First-principles data

We ran TPSS on Ta4Pt3 (space group P6/mmm) (on the lattice of Ta4Co3) (remark: doubtful) and found that its electronic density of states near the Fermi level (within about 0.2 eV) is 0.445 states/eV per atom.
When Pd3NbMg2 (space group P4/mmm) is calculated with r²SCAN (remark: without LO-TO splitting), the highest phonon wavenumber at q = 0 (without LO–TO splitting) is 291 cm^-1.